First-principles data

crystal & symmetry & system & method & smallest vertical quasi-particle gap at the G₀W₀ level with an r²SCAN reference [eV] & E$_g$,dir − E$_g$ (G0W0 on r2SCAN) [eV] & lab value \\
\hline
HfSiO4 & I41/amd & - & G0W0@r2SCAN & 8.59 & 0.37 & - \\
Hf$_2$N$_2$Po & C2/c, No. 15 & start: r²SCAN & G0W0@r2SCAN & 1.82 & 0.08 & - \\
TiO(SO4) & Pnma & - & G0W0@r2SCAN & 5.87 & 0.04 & - \\
orthorhombic BeSiN2 & Pna21 & start: r²SCAN & G0W0@r2SCAN & 7.58 & 0.18 & - \\
Ba$_2$Sc$_2$B$_4$O$_{11}$ & P-1, No. 2 & start: r²SCAN & G0W0@r2SCAN & 7.69 & 0.07 & - \\
ordered Sr$_{0.5}$Ca$_{0.5}$S & R-3m, No. 166 & start: r²SCAN & G0W0@r2SCAN & 5.06 & 0.71 & - \\
Si$_3$C$_5$ & I-42m, No. 121 & start: r²SCAN & G0W0@r2SCAN & 2.43 & 0.00 & - \\
ordered MoTe$_{1.5}$Se$_{0.5}$ & P-6m2, No. 187 & start: r²SCAN & G0W0@r2SCAN & 0.58 & 0.00 & - \\
CdLi$_2$SiTe$_4$ & I-4, No. 82 & start: r²SCAN & G0W0@r2SCAN & 3.15 & 0.19 & - \\
InSe & P-3m1, No. 164 & start: r²SCAN & G0W0@r2SCAN & 1.26 & 0.00 & InSe (rhombohedral, R3m): smallest direct gap = 1.35 eV \\
MgK$_2$Se$_2$ & Ibam, No. 72 & start: r²SCAN & G0W0@r2SCAN & 4.72 & 0.25 & - \\